Task: estimate the r2SCAN molecular dynamics result for one impact of a neutral 12 eV H atom on bare Si(100)-p(2×2) surface with asymmetric dimers (θ = 0° from the surface normal, impact parameter b = 1.79 Å (Si, top layer) and 0.84 Å (Si, depth 1.4 Å), T_slab = 0 K, depth = 0 at the topmost host atom, negative above) (remark: one trajectory, not a mean).
Answer: substrate kinetic energy Ek at 85.3 fs 0.29 eV

Q: What does r2SCAN molecular dynamics give for one impact of a neutral 50 eV Ar atom on uncovered (-111) face of HfO2 in the monoclinic phase (incident at 75° from the normal, on a line that passes 0.52 Å from O at the top and 1.84 Å from Hf 0.9 Å below the top, slab at 0 K, depths below the host's highest atom, negative above it) (remark: one trajectory, not a mean)?
A: The substrate kinetic energy Ek at 0.8 fs is 0.00 eV, the substrate kinetic energy Ek at 5 fs is 0.00 eV, the substrate kinetic energy Ek at 9.2 fs is 0.00 eV, the substrate kinetic energy Ek at 13.4 fs is 0.00 eV, the substrate kinetic energy Ek at 17.6 fs is 0.00 eV and the substrate kinetic energy Ek at 21.7 fs is 0.00 eV.

Task: estimate the r2SCAN molecular dynamics result for one impact of a neutral 25 eV Ar atom on rearranged form of bare β-Si3N4(0001) (incident along the normal, on a line that passes 1.78 Å from N 0.8 Å below the top and 0.46 Å from Si 1.9 Å below the top, slab at 0 K, depths below the host's highest atom, negative above it) (remark: one trajectory, not a mean).
Answer: substrate kinetic energy Ek at 42.3 fs 9.66 eV, substrate kinetic energy Ek at 58.6 fs 5.96 eV, substrate kinetic energy Ek at 74.4 fs 5.15 eV, substrate kinetic energy Ek at 89.1 fs 4.87 eV, substrate kinetic energy Ek at 117 fs 7.32 eV and substrate kinetic energy Ek at 130.8 fs 8.65 eV

Task: estimate the r2SCAN molecular dynamics result for one impact of a neutral 25 eV Kr atom on amorphous SiO2 with a free OH surface concentration of 1.4 × 10¹⁴ cm⁻² (incident along the normal, aimed at a point 0.1 Å from the highest Si atom, on a line that passes 1.28 Å from O at the top and 1.96 Å from H 0.1 Å above the top, slab at 0 K, depths below the host's highest atom, negative above it) (remark: the total energy wasn't well conserved; one trajectory, not a mean; a learned potential made the glass).
Answer: substrate kinetic energy Ek at 1.3 fs 0.00 eV, substrate kinetic energy Ek at 10.3 fs 0.01 eV, substrate kinetic energy Ek at 19.3 fs 0.12 eV, substrate kinetic energy Ek at 28.3 fs 1.95 eV, substrate kinetic energy Ek at 40.3 fs 7.43 eV and substrate kinetic energy Ek at 80.8 fs 11.77 eV

Task: estimate the r2SCAN molecular dynamics result for one impact of a neutral 25 eV Ar atom on W(110) surface, bare before 14.2 F per nm² were added (incidence angle 0° from the normal, closest approach of the incident line 1.68 Å to F 1.6 Å up and 1.37 Å to F 1.3 Å up from the top, substrate temperature 0 K, depths taken below the uppermost host atom, with negative values above it) (remark: one trajectory, not a mean).
Answer: substrate kinetic energy Ek at 1.2 fs 0.00 eV, substrate kinetic energy Ek at 7.1 fs 0.00 eV, substrate kinetic energy Ek at 13 fs 0.03 eV, substrate kinetic energy Ek at 19.1 fs 0.76 eV, substrate kinetic energy Ek at 27.1 fs 6.40 eV and substrate kinetic energy Ek at 38.5 fs 3.81 eV